With harmonic transition-state theory on rev-vdW-DF2, we obtain for the reaction Si2H6* → 2 SiH3* on Ir(111) precovered with 2.5 Me-amd per nm² (1.61 nm² cell, Me-amd: N,N'-dimethylacetamidinate) (remark: this method missed its lab check on clean surfaces' barriers; a bond is so stretched that an adsorbate may be little more than its pieces; the path may rise further; only an estimate, as no saddle converged) a log10 of the reverse rate constant in s⁻¹ at 300 °C, per site at unit coverages of -23.8.
With harmonic transition-state theory on RPBE//rev-vdW-DF2, we obtain for the reaction HCl* → Cl* + H* on Al/Rh-terminated RhAl(110) precovered with 8.9 O per nm² (1.01 nm² cell) (remark: the surface itself rearranges; the saddle has no imaginary mode on a rigid slab; may include a further rebuilding of the surface) a log10 of the reverse rate constant in s⁻¹ at 300 °C, per site at unit coverages of 2.1.
Calculations on the reaction Si2H6* → 2 SiH3* on Rh(111) precovered with 2.5 Me-amd per nm² (1.57 nm² cell, Me-amd: N,N'-dimethylacetamidinate) with harmonic transition-state theory on optB88-vdW//rev-vdW-DF2 (remark: the same calculation in rev-vdW-DF2 missed its lab check on clean surfaces' barriers; a bond is so stretched that an adsorbate may be little more than its pieces; the path may rise further; only an estimate, as no saddle converged; further bonds break past the saddle) yield a log10 of the reverse rate constant in s⁻¹ at 300 °C, per site at unit coverages of -22.5.
Calculations on the reaction Ru(C6H6)* + O* → Ru(cyclo[CCHCHCHCHCH])* + OH* on Ru(0001) with harmonic transition-state theory on optB88-vdW//rev-vdW-DF2 (remark: the same calculation in rev-vdW-DF2 missed its lab check on barriers; an adsorbate's ring lies on the surface, and has nearly left its metal) yield a log10 of the reverse rate constant in s⁻¹ at 300 °C, per site at unit coverages of 3.3.
With harmonic transition-state theory on RPBE//rev-vdW-DF2, we obtain for the surface reaction SiH$_3$SiH$_2$SiH$_2$* → SiH$_2$SiH$_2$* + SiH$_3$* on the Si termination of HfSi(210) indexed with b < c < a (remark: no saddle was found on the path) a log10 of the reverse rate constant in s⁻¹ at 300 °C, per site at unit coverages of 6.9.
With harmonic transition-state theory on r2SCAN+rVV10//rev-vdW-DF2, we obtain for the reaction MoCp(CO)2* → MoCp(CO)* + CO* on Mo(111) (remark: the same calculation in rev-vdW-DF2 missed its lab check on barriers; an adsorbate's ring lies on the surface, and has nearly left its metal; the saddle has no imaginary mode on a rigid slab) a log10 of the reverse rate constant in s⁻¹ at 300 °C, per site at unit coverages of 8.8.
With harmonic transition-state theory on optB88-vdW//rev-vdW-DF2, we obtain for the reaction Ni(tmeda)(CH3)Cl* → Ni(tmeda)Cl* + CH3* on Al-terminated NiAl(100) (tmeda: tetramethylethylenediamine) (remark: the same calculation in rev-vdW-DF2 missed its lab check on barriers; the saddle has no imaginary mode on a rigid slab) a log10 of the reverse rate constant in s⁻¹ at 300 °C, per site at unit coverages of -0.8.
Calculations on the reaction Cu(P(CH3)3)(acac)* → Cu(CH3C(O)CHC(CH2)O)(P(CH3)3)* + H* on Al/Cu-terminated η2-CuAl(001) (axes b < c < a) (acac: acetylacetonate) with harmonic transition-state theory on RPBE//rev-vdW-DF2 (remark: a bond is so stretched that an adsorbate may be little more than its pieces) yield a log10 of the reverse rate constant in s⁻¹ at 300 °C, per site at unit coverages of 2.5.
Calculations on the reaction Ni(CH3N(CH3)CH2C(CH3)O)(dmap)* → Ni(dmap)* + CH3N(CH3)CH2C(CH3)O* on Al-terminated Ni2Al3(10-11) (dmap: 1-dimethylamino-2-propoxide) with harmonic transition-state theory on r2SCAN+rVV10//rev-vdW-DF2 (remark: the same calculation in rev-vdW-DF2 missed its lab check on barriers) yield a log10 of the reverse rate constant in s⁻¹ at 300 °C, per site at unit coverages of -3.7.
With harmonic transition-state theory on optB88-vdW//rev-vdW-DF2, we obtain for H loss from SiH$_4$* to give SiH$_3$* and H* on the Si-terminated (112) facet of tetragonal-phase WSi$_2$ already carrying 16.9 F adatoms per nm² (1.24 nm² cell) (remark: the same calculation in rev-vdW-DF2 missed its lab check on clean surfaces' barriers; the surface itself rearranges; the layer rearranges into a lower form than its reference; the layer rearranges into a higher form than its reference, and a lower one may exist; the layer has a lower arrangement that the search missed; may include a further rebuilding of the surface) a log10 of the reverse rate constant in s⁻¹ at 300 °C, per site at unit coverages of -0.3.
With harmonic transition-state theory on rev-vdW-DF2, we obtain for SiH$_3$Cl* → SiH$_2$Cl* + H* on Si-terminated C54-TiSi$_2$(111) with preadsorbed N(CH$_3$)$_2$ at 3.7 nm⁻² (1.36 nm² cell) (remark: this method missed its lab check on clean surfaces' barriers; the layer rearranges into a higher form than its reference, and a lower one may exist; no saddle, as the path falls straight to the products) a log10 of the reverse rate constant in s⁻¹ at 300 °C, per site at unit coverages of 9.8.
With harmonic transition-state theory on optB88-vdW//rev-vdW-DF2, we obtain for the reaction HI* → H* + I* on Si-terminated NiSi$_2$(111) precovered with 6.9 I per nm² (1.15 nm² cell) (remark: the same calculation in rev-vdW-DF2 missed its lab check on clean surfaces' barriers) a log10 of the reverse rate constant in s⁻¹ at 300 °C, per site at unit coverages of 2.2.
With harmonic transition-state theory on rev-vdW-DF2, we obtain for the reaction SiH3CH3* → SiH2CH3* + H* on Si-terminated TaSi2(10-12) precovered with 6.5 I per nm² (1.53 nm² cell) (remark: this method missed its lab check on clean surfaces' barriers; an adsorbed state may be short-lived; the surface itself rearranges; the barrier may be far too high, as the path may not begin at the reactant's lowest pose; the layer rearranges into a higher form than its reference, and a lower one may exist; the search may have missed a lower arrangement of the layer; the barrier may be far too high, as the top wasn't joined to the reactant; getting through the layer probably has a higher barrier; no saddle, as the path falls straight to the products) a log10 of the reverse rate constant in s⁻¹ at 300 °C, per site at unit coverages of 7.4.
Calculations on the reaction SiH2I2* → SiHI2* + H* on Ni/Si-terminated NiSi(111) precovered with 1.9 Me-amd per nm² (1.54 nm² cell, Me-amd: N,N'-dimethylacetamidinate) with harmonic transition-state theory on r2SCAN+rVV10//rev-vdW-DF2 (remark: the same calculation in rev-vdW-DF2 missed its lab check on clean surfaces' barriers; the layer rearranges into a higher form than its reference, and a lower one may exist; the search may have missed a lower arrangement of the layer; getting through the layer probably has a higher barrier; only an estimate, as no saddle converged) yield a log10 of the reverse rate constant in s⁻¹ at 300 °C, per site at unit coverages of 0.5 and a log10 of the probability of reaction per impinging gas molecule at 300 °C, provided the layer does not block it of 0.0.
With harmonic transition-state theory on rev-vdW-DF2, we obtain for the reaction CoCp(CO)2* + O* → Co(cyclo[CCHCHCHCH])(CO)2* + OH* on Co(0001) (remark: this method missed its lab check on barriers; a ligand is bound by another atom than usual; an adsorbate's ring lies on the surface, and has nearly left its metal) a log10 of the reverse rate constant in s⁻¹ at 300 °C, per site at unit coverages of 4.2.
With harmonic transition-state theory on RPBE//rev-vdW-DF2, we obtain for the surface reaction SiH$_2$I$_2$(a) → SiH$_2$I(a) + I(a) on the Si termination of tetragonal MoSi$_2$(112) in the presence of 5.6 preadsorbed I atoms per nm² (1.24 nm² cell) (remark: the surface itself rearranges; the layer rearranges into a higher form than its reference, and a lower one may exist; an adsorbed state may be short-lived; the barrier may be far too high, as the path may not begin at the reactant's lowest pose; the search may have missed a lower arrangement of the layer) a log10 of the reverse rate constant in s⁻¹ at 300 °C, per site at unit coverages of 9.0.
Calculations on splitting of WO(C$_6$H$_6$)* into co-products WO* and C$_6$H$_6$* on the (110) face of tungsten with harmonic transition-state theory on optB88-vdW//rev-vdW-DF2 (remark: the same calculation in rev-vdW-DF2 missed its lab check on barriers) yield a log10 of the reverse rate constant in s⁻¹ at 300 °C, per site at unit coverages of 10.4.
Calculations on the reaction Si$_2$H$_6$* → 2 SiH$_3$* on Si-terminated Mo$_3$Si(110) precovered with 3.0 CO per nm² (1.35 nm² cell) with harmonic transition-state theory on rev-vdW-DF2 (remark: this method missed its lab check on clean surfaces' barriers) yield a log10 of the reverse rate constant in s⁻¹ at 300 °C, per site at unit coverages of 4.9 and a log10 of the probability of reaction per impinging gas molecule at 300 °C, provided the layer does not block it of 0.0.
Calculations on the reaction Mo((CH3)3CNH)((CH3)3CN)N* + H* → Mo((CH3)3CN)N* + (CH3)3CNH2* on Mo/N-terminated β-Mo2N(001) with harmonic transition-state theory on rev-vdW-DF2 (remark: this method missed its lab check on barriers; the program warned about an electronic state; the barrier may be far too high, as the path may not begin at the reactant's lowest pose; only an estimate, as no saddle converged) yield a log10 of the reverse rate constant in s⁻¹ at 300 °C, per site at unit coverages of 5.8.
Calculations on cleavage of Si$_3$H$_8$* into SiH$_3$SiHSiH$_3$* + H* on a NbSi$_2$(10-12) slab terminated by Si and pre-covered by 7.8 CH$_3$ per nm² (1.53 nm² cell) with harmonic transition-state theory on r2SCAN+rVV10//rev-vdW-DF2 (remark: the same calculation in rev-vdW-DF2 missed its lab check on clean surfaces' barriers; the surface itself rearranges; the layer rearranges into a higher form than its reference, and a lower one may exist; an adsorbed state may be short-lived; the barrier may be too high, as the path starts above the reactants' lowest state; may include a further rebuilding of the surface) yield a log10 of the reverse rate constant in s⁻¹ at 300 °C, per site at unit coverages of 3.8.
With harmonic transition-state theory on optB88-vdW//rev-vdW-DF2, we obtain for the reaction TiCl4* + SiI3* → TiCl3* + SiClI3* on Si/Ti-terminated Ti5Si3(0001) (remark: the same calculation in rev-vdW-DF2 missed its lab check on barriers; the program warned about an electronic state; an adsorbed state has a lower form, perhaps behind a barrier; a pose with a barely broken bond is lower; close to its periodic image, so may depend on the cell's size; a much lower path may exist; the path's real top is probably higher; only an estimate, as no saddle converged) a log10 of the reverse rate constant in s⁻¹ at 300 °C, per site at unit coverages of 2.3.
Calculations on SiH$_3$SiH$_2$SiH$_2$* → SiH$_2$SiH$_2$* + SiH$_3$* on the Sc/Si-terminated ScSi(010) surface (lattice parameters c < a < b) with harmonic transition-state theory on RPBE//rev-vdW-DF2 yield a log10 of the reverse rate constant in s⁻¹ at 300 °C, per site at unit coverages of 1.8.
With harmonic transition-state theory on RPBE//rev-vdW-DF2, we obtain for the decomposition of Si$_3$H$_8$* to SiH$_3$SiH$_2$* + SiH$_3$* on Cl-covered Co/Si-terminated CoSi(100) at 8.5 Cl/nm² (1.17 nm² cell) (remark: the surface itself rearranges; the layer rearranges into a higher form than its reference, and a lower one may exist; no saddle, and the path may rise further) a log10 of the reverse rate constant in s⁻¹ at 300 °C, per site at unit coverages of 13.1.
Calculations on the elementary step SiCl$_4$* → SiCl$_3$* + Cl* on the P-precovered (10.2 per nm²) Si-terminated IrSi(011) surface, axes b < a < c (1.57 nm² cell) with harmonic transition-state theory on optB88-vdW//rev-vdW-DF2 (remark: the same calculation in rev-vdW-DF2 missed its lab check on clean surfaces' barriers; the surface itself rearranges; the layer rearranges into a higher form than its reference, and a lower one may exist; an adsorbed state may be short-lived; DFT didn't follow the whole path) yield a log10 of the reverse rate constant in s⁻¹ at 300 °C, per site at unit coverages of 7.8.
Calculations on TaI$_2$* → TaI* + I* on C-precovered, Al-terminated Al$_3$Ta(110) (9.3 C/nm²) (1.4 nm² cell) with harmonic transition-state theory on r2SCAN+rVV10//rev-vdW-DF2 (remark: the same calculation in rev-vdW-DF2 missed its lab check on clean surfaces' barriers; the surface itself rearranges; the layer rearranges into a lower form than its reference; the layer has a lower arrangement that the search missed; counts from the reactant's rearranged layer; the top may be too high, as its layer is in a higher form than the reactant's; the search may have missed a lower arrangement of the layer; may include a further rebuilding of the surface) yield a log10 of the reverse rate constant in s⁻¹ at 300 °C, per site at unit coverages of 2.6.
With harmonic transition-state theory on rev-vdW-DF2, we obtain for the reaction TaH3Cp2* → TaH3(Cp)* + (Cp)* on N-terminated ε-TaN(10-11) (remark: this method missed its lab check on barriers; it probably has a faster way to split) a log10 of the reverse rate constant in s⁻¹ at 300 °C, per site at unit coverages of -8.5 and a log10 of the probability of reaction per surface impingement from the gas at 300 °C of 0.0.
Calculations on the reaction Cu(hfac)(vtms)* → Cu(CF3C(O)CC(CF3)O)(vtms)* + H* on Al/Cu-terminated θ-CuAl2(101) (hfac: hexafluoroacetylacetonate, vtms: vinyltrimethylsilane, SiC5H12) with harmonic transition-state theory on rev-vdW-DF2 (remark: this method missed its lab check on barriers; a bond is so stretched that an adsorbate may be little more than its pieces; a much lower path may exist) yield a log10 of the reverse rate constant in s⁻¹ at 300 °C, per site at unit coverages of -0.6.
With harmonic transition-state theory on optB88-vdW//rev-vdW-DF2, we obtain for the reaction MoCl5* + SiI3* → MoCl4* + SiClI3* on Si-terminated Mo5Si3(110) (remark: the same calculation in rev-vdW-DF2 missed its lab check on barriers; a bond is so stretched that an adsorbate may be little more than its pieces; the saddle has no imaginary mode on a rigid slab; further bonds break past the saddle) a log10 of the reverse rate constant in s⁻¹ at 300 °C, per site at unit coverages of -3.6.
With harmonic transition-state theory on RPBE//rev-vdW-DF2, we obtain for Ir(C$_2$H$_4$)* → Ir* + C$_2$H$_4$* on the Al/Ir-terminated IrAl(110) surface with 5.9 AlCl nm⁻² preadsorbed (1.02 nm² cell) (remark: an adsorbed state may be short-lived; the layer rearranges into a higher form than its reference, and a lower one may exist; only an estimate, as no saddle converged) a log10 of the reverse rate constant in s⁻¹ at 300 °C, per site at unit coverages of -1.0.
Calculations on the reaction SiH2(CH3)2* → SiH2CH3* + CH3* on Pt(111) with harmonic transition-state theory on optB88-vdW//rev-vdW-DF2 (remark: the same calculation in rev-vdW-DF2 missed its lab check on barriers; the path may rise further; it probably has a faster way to split; only an estimate, as no saddle converged; a reactant or product has no intact minimum; further bonds break past the saddle) yield a log10 of the reverse rate constant in s⁻¹ at 300 °C, per site at unit coverages of 1.4.
Calculations on the reaction Si$_3$H$_8$* → SiH$_3$SiH$_2$SiH$_2$* + H* on Ni-terminated δ-Ni$_2$Si(100) (axes b < a < c) precovered with 5.7 CO per nm² (1.05 nm² cell) with harmonic transition-state theory on optB88-vdW//rev-vdW-DF2 (remark: the same calculation in rev-vdW-DF2 missed its lab check on clean surfaces' barriers; the layer rearranges into a higher form than its reference, and a lower one may exist) yield a log10 of the reverse rate constant in s⁻¹ at 300 °C, per site at unit coverages of 10.1 and a log10 of the probability of reaction per impinging gas molecule at 300 °C, provided the layer does not block it of 0.0.
Calculations on the reaction Al(CH3CH(CH2)CH3)3* + RuCl4* → Al(CH3CH(CH2)CH3)3Cl* + RuCl3* on Al-terminated RuAl(100) with harmonic transition-state theory on RPBE//rev-vdW-DF2 (remark: a bond is so stretched that an adsorbate may be little more than its pieces; further bonds break past the saddle) yield a log10 of the reverse rate constant in s⁻¹ at 300 °C, per site at unit coverages of -0.6.